DFT results

The reaction N-H* + MoF6 → N-MoF5* + HF on a-Si2N2O (NH2: 1.7 nm⁻², OH: 3.4 nm⁻², NH: 3.4 nm⁻²) (1.18 nm² of surface per supercell) was studied in optB88-vdW//r2SCAN+rVV10 (remark: not checked against measurements; its edge-sharing tetrahedra may be unusually reactive; one patch of a glass that a learned potential made; other bonds change too; the adsorbed by-product has given its proton to another atom; the slab has a lower form), where its reaction energy (from the separated reactants to the adsorbed products) equals -1.05 eV and its desorption energy of the gaseous product equals 1.02 eV.
Within rev-vdW-DF2, the elementary step CCF* + * → CF* + C* on Ir(111) (remark: not checked against measurements) is found to have a reaction energy (each species adsorbed separately) of -1.06 eV.
The etch step SF4(g) → 2 F (each on 1 Hf) + SF2 (on 1 O) (SF4 breaking its S-F bond) on amorphous HfO2 at zero adsorbate coverage (periodic surface cell, 1.19 nm² in area) was studied in r2SCAN+rVV10 (remark: not checked against measurements; one patch of a glass that a learned potential made), where its reaction energy (from the separated reactants to the product) equals -3.60 eV.
Within rev-vdW-DF2, dissociation of adsorbed SiClF3 into SiF3* and Cl* on Si-terminated C54 TiSi2(111) (remark: not checked against measurements) is found to have a reaction energy (each species adsorbed separately) of -0.49 eV.
Ni(PF3)3* dissociation into Ni(PF3)2* and PF3* on the Al/Ni-terminated NiAl(110) surface was studied in RPBE//rev-vdW-DF2 (remark: this method puts whole depositions too far uphill), where its reaction energy (each species adsorbed separately) equals -0.38 eV.
the reaction CH3CN* → CH2CN* + H* on Mo(110) was studied in RPBE//rev-vdW-DF2 (remark: not checked against measurements), where its reaction energy (each species adsorbed separately) equals 0.41 eV.
Within RPBE//rev-vdW-DF2, the reaction Ni(iPr-amd)* + H* → Ni* + HiPr-amd* on Ni-terminated δ-Ni2Si(100) (axes b < a < c) (HiPr-amd: N,N'-diisopropylacetamidine, iPr-amd: N,N'-diisopropylacetamidinate) (remark: this method puts whole depositions too far uphill) is found to have a reaction energy (each species adsorbed separately) of -0.45 eV.
CH3C(CH3)N(a) → CH3C(CH2)N(a) + H(a) on the Co(0001) facet was studied in rev-vdW-DF2 (remark: not checked against measurements), where its reaction energy (each species adsorbed separately) equals -0.07 eV.
Mo(NH2)(PF3)3(ad) → Mo(NH)(PF3)3(ad) + H(ad) on β-Mo2N(001) (Mo/N-terminated) was studied in r2SCAN+rVV10//rev-vdW-DF2 (remark: this method puts whole depositions too far uphill), where its reaction energy (each species adsorbed separately) equals 0.36 eV.
Within RPBE//rev-vdW-DF2, the reaction SiCl3CH3* → CH3* + SiCl3* on Si-terminated Mo3Si(110) (remark: not checked against measurements) is found to have a reaction energy (each species adsorbed separately) of -0.45 eV.
Al–I bond cleavage (Al(N(CH3)2)2I* → Al(N(CH3)2)2* + I*) on the Al/Sc termination of Al3Sc(111) was studied in rev-vdW-DF2 (remark: this method puts whole depositions too far uphill), where its reaction energy (each species adsorbed separately) equals -0.17 eV.
The reaction Hf(NMe2)4 → C8H23HfN4* + H* (by C-H scission; Hf(NMe2)4 = tetrakis(dimethylamido)hafnium) at a full inhibitor layer of butanal (bound by butanal → C4H7O* + ½ H2; 3.8 per nm²) on Ru(0001) (clean surface) (1.57 nm² of surface per supercell) was studied in rev-vdW-DF2//r2SCAN+rVV10 (remark: not checked against measurements; a product has no bond to the surface, and might desorb), where its reaction energy (from the separated reactants to the adsorbed products) equals 0.18 eV.
The reaction [C4H10O3P]* + Ru(tmm)(CO)3 → [C4H10O3P]Ru(tmm)(CO)2* + CO (Ru(tmm)(CO)3 = tricarbonyl(trimethylenemethane)ruthenium) at a full inhibitor layer of butylphosphonic acid (bound by BuPO3H2 + OH* → PC4H10O3* + H2O; 1.4 per nm²) on OH-terminated a-WO3 (4.1 OH/nm²) as a model for tungsten native oxide (1.46 nm² of surface per supercell) was studied in r2SCAN+rVV10 (remark: not checked against measurements; a structure isn't fully relaxed; its electronic state is in doubt; may be too low, as electrons probably enter the slab's coarsely sampled conduction band; one patch of a glass that a learned potential made), where its reaction energy (from the separated reactants to the separated products) equals 1.24 eV.
the reaction Ta(HN(CH3)2)(N(CH3)2)(NH2)* → Ta(N(CH3)2)(NH2)* + HN(CH3)2* on N-terminated ε-TaN(10-11) was studied in r2SCAN+rVV10//rev-vdW-DF2 (remark: this method puts whole depositions too far uphill), where its reaction energy (each species adsorbed separately) equals -0.59 eV.
the reaction Al(Me-amd)* → Al* + Me-amd* on Al-terminated RuAl(100) (Me-amd: N,N'-dimethylacetamidinate) was studied in r2SCAN+rVV10//rev-vdW-DF2 (remark: this method puts whole depositions too far uphill), where its reaction energy (each species adsorbed separately) equals -0.23 eV.
Ti(NH2)F* → Ti(NH)F* + H* on N/Ti-terminated TiN(100) was studied in r2SCAN+rVV10//rev-vdW-DF2 (remark: this method puts whole depositions too far uphill), where its reaction energy (each species adsorbed separately) equals 0.59 eV.